Computed values

* TaWS3Te in P3m1, neutral V_W defect, 24-atom supercell: r²SCAN+D3(BJ) DOS near EF (about ±0.4 eV) 0.493 states/eV per atom
* LiMg6GaO8 in P4/mmm, neutral Ga-on-Mg antisite (site 3 of 3), 32-atom cell, from the pure elements: PBE defect formation energy 4.01 eV
* CuPt-ordered In2PAs in R3m, Si_In defect (next to 3 As and 1 P), 1 of 14 replaced: PBE+D3 (remark: doubtful: it includes the strain energy of another functional's geometry) substitution energy E_sub 0.38 eV
* griceite (lithium fluoride), (001) facet, 10.0 Å thick film: PBE+D3(BJ) IP 7.62 eV [experiment: LiF (Fm-3m): ionisation energy = 12.3 eV (approximate; called work function, vacuum level to valence band top)]
* La2HfZrO7 in Imma: r2SCAN enthalpy of formation -3.83 eV/atom
* PdAu3 in I4/mmm, (100) facet, 4.1 Å thick film: LDA (VWN) (remark: doubtful: it includes the strain energy of another functional's geometry) specific surface energy 1.65 J/m2
* CdHgS2, (11-20)-oriented film, thickness of about 8 Å, with substitution of the outermost S by Te: revPBE electron affinity χ 3.80 eV
* zinc metastannate in C2/m, (001) facet, 17.6 Å thick film: PBEsol average nearest-neighbour interatomic distance 1.949 Å, distance between the top and bottom atomic planes of the slab 16.43 Å, minimum interatomic distance 1.867 Å